* reaction chd* → cyclo[CH2CHCHCHCHCH]* + H* on Ir(111) precovered with 1.9 (Cp) per nm², 1.61 nm² cell, chd: 1,3-cyclohexadiene: rev-vdW-DF2 (remark: this method missed its lab check on clean surfaces' barriers; the layer has a lower arrangement that the search missed; any barrier to entering the layer is left out) energy of the activated complex relative to the reactant in the gas phase -1.55 eV
* ZnO (wurtzite), Li content 4.17% and Al content 4.17% of cation sites, zero stress, one Zn$_{44}$Li$_2$Al$_2$O$_{48}$ SQS supercell, coherent switching path through the planar layered-hexagonal structure: DFT-r2SCAN (remark: the same calculation in r2SCAN+rVV10 missed its lab check; real films switch at far lower fields) homogeneous-switching coercive field from the path's steepest slope, forward 18.8 MV/cm, intrinsic coercive field from max. dE/dP along the path, backward switching 18.6 MV/cm
* bare NiSi(010), in the setting Pnma, whose b is the shortest axis, surface Si atom (bonded to 4 Ni and Si, and to Si of the adsorbate; 0.1 Å above the adsorbate-free surface's top heavy atom) beside intact adsorbed SiI4, coverage 0.89 per nm²: r2SCAN ΔSCF on r2SCAN+rVV10 geometries (remark: its lab check passed, but had no case like this; the thin slab distorts; the surface is metastable, as it has a lower form; partly dissociated, with a bond stretched by over 18%; at best metastable, as a reacted form is lower) BE(Si 2p3/2) relative to the Fermi edge with single-line experimental calibration 99.35 eV, Si 2p3/2 core-level shift with respect to the substrate line -0.21 eV, initial-state Si 2p3/2 chemical shift referenced to the substrate signal -0.17 eV, final-state relaxation term in BE(Si 2p3/2) − BE(substrate Si 2p3/2) -0.04 eV
* wet-etch step in which H$_3$PO$_4$ in water breaks the Al-N bond of the AlN cluster model AlF$_2$(H$_2$O)-NHAl(OH)$_2$(H$_2$O), pathway with the entering group first bound to the metal, at 1 M etchant with 3 more explicit waters: PBE0-D3(BJ)/SMD//B3LYP-D4 (remark: this method missed its lab check; includes the metal's uptake of water; the metal may hold too few waters; forms with a further bridge, which can be much lower, were left out) reactant-complex free energy at 25 °C, referenced to the free reactants -30.3 kJ/mol, ΔG‡(TS1) vs. separated reactants (Al–O formation, 25 °C) -5.0 kJ/mol, Gibbs free energy change from the separated reactants to the bond-intact intermediate bearing a new non-water ligand on the metal center at 25 °C -44.8 kJ/mol, free energy of the product complex with respect to the isolated reactants at 25 °C -101.8 kJ/mol
* wurtzite gallium nitride, substitutional P on the N site complexed with substitutional Li on the Ga site (P$_{N}$–Li$_{Ga}$), charge -2, atom: Li with 3 N at 2.00 Å and 1 P at 2.23 Å, part of the defect: PBEsol ΔSCF on r2SCAN geometries (remark: such values missed their lab check, which had only other elements) Li 1s XPS chemical shift vs. Li on the Ga site (q = -2) -0.01 eV
* a-In–Ga–Zn–O with cation ratio In:Ga:Zn = 10:1:1, O atom (bonded to 2 In, 1 Ga and 1 Zn; 3.04 Å from the defect) at interstitial H (charge -1; as H on metal; nearest metals In at 1.8 Å, Zn at 2.7 Å, In at 2.9 Å, In at 3.3 Å and Ga at 3.3 Å): DFT-r2SCAN (remark: not checked against measurements; a learned potential made the glass; the structure isn't a minimum in HSE06; usually not the lowest form at this charge; without the cell's charged background, about 0.2 eV higher per unit of positive charge; with the core hole its sign may differ) initial-state O 1s core-level binding energy shift relative to the O average in the defect-free film 0.19 eV, change in the atom's initial-state O 1s binding energy on introducing the defect -0.40 eV
* amorphous indium zinc oxide with an atomic In:Zn ratio of 2:1, O atom (bonded to 4 In; 2.81 Å from the defect) at an O vacancy holding one H (charge +1; as H on metal; the missing O was bonded to 3 In and 1 Zn; nearest metals In at 1.9 Å, In at 2.3 Å, In at 2.3 Å, Zn at 2.7 Å and In at 3.3 Å): LAK on r2SCAN geometries (remark: such values missed their lab check; a learned potential made the glass; the sign means little, as η is near 1) ¹⁷O C_Q -0.77 MHz
* the reaction Al(C2H5)3* + ZrF4* → Al(C2H5)3F* + ZrF3* on Al-terminated D023-ZrAl3(110): rev-vdW-DF2 (remark: this method missed its lab check; the barrier may be too low, as DFT didn't follow the whole path) transition-state energy relative to the separately adsorbed reactants 1.57 eV
* zinc oxide (P6$_3$mc, #186), B4 structure, uniaxial strain ε$_{zz}$ with z ⊥ (0001), ε$_{xx}$ = ε$_{yy}$ = 0: DFT-r2SCAN strain energy at 15% tensile strain 163.6 meV per atom, strain energy at 18% tensile strain 204.2 meV per atom
* one cobalt adatom on a 1×1 commensurate rhodium overlayer two atomic layers thick on Ru(0001): RPBE (remark: not checked against measurements; the added element's arrangement is assumed) activation energy for adatom hopping along the easiest direction 0.224 eV
* nickel interstitial in amorphous La$_2$O$_3$, for q = 0, averaged over cells with only the lowest-energy site of each counted: r2SCAN+rVV10 on r2SCAN geometries (remark: not checked against measurements; a learned potential made the glass; charge or spin leaves the guest in some cells; the glass settled further in some cells) dissolution energy relative to bulk Ni 0.95 eV, solution energy with a gas-phase Ni atom as reference -3.89 eV
* amorphous ZnSnO3, reaction Sn-O + NH3 → Sn-NH2 + H-O of one molecule with one Sn-O bond, at one 2.04 Å bond picked as typical, with the attacked Sn bonded to 6 O, and the leaving O to 2 Sn and 1 Zn at angles of 127° and 128° to the bond: r2SCAN on r2SCAN+rVV10 geometries (remark: the same calculation in r2SCAN+rVV10 missed its lab check on reaction energies; a learned potential made the glass; other bonds change too; the search is unsure in glasses with a metal; includes a lasting rearrangement of the glass) ΔE$_r$ with respect to the isolated gas molecule and the empty glass host (exothermic if < 0) 1.34 eV
* β-gallium oxide (C2/m, #12), substitutional Fe on the Ga site complexed with substitutional F on the O site (Fe$_{Ga}$–F$_{O}$), charge +1, spin 5/2, on the O site with 3 Ga at a mean 1.91 Å and the Ga site with 6 O at a mean 2.00 Å, about C1 symmetry, nucleus: Fe with 5 O at 1.93 to 2.10 Å and 1 F at 2.19 Å, part of the defect and with the most spin: DD-PBE0 on HSE06 geometries ∫(ρ↑ − ρ↓) dV over the atom's Voronoi cell 4.321 electrons
* atomic N adsorbed on α-cristobalite SiO2(101) with 4.9 Si-H per nm², coverage 0.61 per nm², reacted: NH (with H from the surface, on Si): rev-vdW-DF2//r2SCAN+rVV10 (remark: not checked against measurements; other products may be lower) reactive adsorption energy E$_{ads}$ vs. gas-phase adsorbate (more negative = stronger binding) -3.79 eV
* one Pb atom on free-standing single-layer h-BN from which one hexagonal ring of six atoms is removed: HSE06+rVV10 on r2SCAN+rVV10 geometries (remark: the same calculation in r2SCAN+rVV10 missed its lab check) adsorption energy at the most stable site, relative to the isolated atom (positive = bound) 5.18 eV, energy of the transition state for crossing the sheet, with the free atom as zero -5.18 eV, relative energy of the deepest site (zero: adatom on pristine sheet) -4.67 eV, saddle-point energy for permeation through the sheet, relative to an adatom on the pristine sheet -4.68 eV
* amorphous indium gallium oxide with an atomic In:Ga ratio of 1:2, Ga atom (neighbours O at 1.80, 1.92 and 1.92 Å; H at 1.55 Å; nearest metal Ga at 2.85 Å; 1.55 Å from the defect) at an O vacancy holding one H (charge -1; as H on metal; the missing O was bonded to 2 In and 1 Ga; nearest metals In at 1.9 Å, In at 1.9 Å, Ga at 1.9 Å, In at 3.3 Å and Ga at 3.5 Å): DFT-r2SCAN (remark: not checked against measurements; a learned potential made the glass; metals trap two of the electrons, and in HSE06 such forms are almost never as stable as charge +1; without the cell's charged background, about 0.2 eV higher per unit of positive charge; with the core hole its sign may differ) initial-state Ga 1s core-level binding energy shift relative to the Ga average in the defect-free film 0.23 eV, change in the atom's initial-state Ga 1s binding energy on introducing the defect 0.04 eV
* a single Re adatom on bare GaAs(110), unreacted with the surface: r2SCAN+rVV10 (remark: this method missed its lab check) adsorption energy relative to the isolated gas-phase atom (positive = exothermic) 3.83 eV
* initially bare cubic TaN(100), then modified (added F: 1.3 per nm²), recoil ejection of F from the surface, outermost F atom with 1 F-Ta bond to the surface, recoil along the outward surface normal, 0.77 nm² cell, 0 K: RPBE on r2SCAN geometries (remark: not checked against measurements) rigid dissociation energy for loss of neutral F (no atoms relaxed) 5.82 eV
* amorphous ZrO$_2$ on an amorphous Al$_2$O$_3$ substrate, Al atom (bonded to 1 H at 1.64 Å and 4 O at 1.82 to 1.92 Å; bonded to the added H; 2.5 Å into the amorphous Al2O3 from the interface) at interstitial H (charge -1; 3.1 Å into the amorphous Al2O3 from the interface) in a stack: r2SCAN ΔSCF on HSE06 geometries (remark: atoms' shifts narrowly missed their lab check; one small model of the interface; includes a wider rearrangement of the stack; the frozen core made Al's shifts 12% off in test molecules) Al 2p core-level shift relative to the same atom in the defect-free structure -0.97 eV
* gaseous ZrCpF, name: (cyclopentadienyl)fluorozirconium: binary-encounter-Bethe (BEB) theory on G0W0 levels//ωB97X-D3(BJ) (remark: not checked against measurements) total electron impact ionisation cross-section at 8 eV 0.675 Å², total electron impact ionisation cross-section at 10 eV 1.60 Å², total electron impact ionisation cross-section at 12 eV 2.83 Å², total electron impact ionisation cross-section at 15 eV 4.81 Å², total electron impact ionisation cross-section at 20 eV 8.52 Å², total electron impact ionisation cross-section at 30 eV 13.6 Å²
* B1 magnesium oxide, substitutional N on the O site complexed with substitutional Ga on the Mg site (N$_{O}$–Ga$_{Mg}$), charge -1, spin 1/2, about C4v symmetry, nucleus: O with 5 Mg at 1.97 to 2.08 Å, 2.49 Å from the atom with the most spin: DFT-HSE06 (remark: this charge is never the stable one) ¹⁷O hyperfine coupling (A$_{xx}$ + A$_{yy}$ + A$_{zz}$)/3 -156 MHz, anisotropic ¹⁷O hyperfine coupling constant b (A∥ = a + 2b) -14.1 MHz, ¹⁷O C$_Q$ 0.71 MHz, nuclear quadrupole coupling asymmetry η 0.00, ∫(ρ↑ − ρ↓) dV over the atom's Voronoi cell 0.109 electrons, site-projected net spin of s character (PAW sphere) 0.017 electrons
* F-43m ZnTe containing 2.8×10²⁰ cm⁻³ of N_Te defects (1.56% of Te sites), periodically repeated neutral impurity, at the pure host's r2SCAN+rVV10 lattice constants, SOC not included: LAK on r2SCAN geometries (remark: not checked against measurements) ε$_v$ − ε$_F$ 0.095 eV
* parallel bilayer of GaSe-type AlS on GaS in AbbA BccB stacking, stacking notation starts at the bottom, capitals mark anions, common in-plane lattice imposed on the layers: DFT (LDA) (remark: not checked against measurements) calculated band gap 1.69 eV
* 2-atom Mo cluster on the bare m-WO$_3$(001) surface, lowest-lying isomer found, unreacted with the support: DFT-PBEsol (remark: the same calculation in r2SCAN+rVV10 missed its lab check; may include a change of the surface itself) ΔE per atom relative to bulk metal 1.76 eV, E$_{bind}$ per atom, free-atom reference (positive = stable) 5.36 eV